Simulation summary

Q: What does PET-OMat-S (machine-learned potential) give for HfV4W (F-43m)?
A: The bulk modulus B is 173 GPa.

Task: estimate the DFT-r2SCAN result for AlCo3Ti2 (#65).
Answer: net magnetic moment μ 0.33 μB per atom